Calculated properties

* TiSi2S6 [P-31m]: hybrid DFT (HSE06) (remark: without LO-TO splitting) ω_max(Γ) 420 cm⁻¹
* GeSi5 [P3m1], -1.5% biaxial strain parallel to (0001): GFN1-xTB (tight binding) strain energy per atom 5.747 meV per atom, average in-plane stress (σxx + σyy)/2 (tensile > 0) -2.804 GPa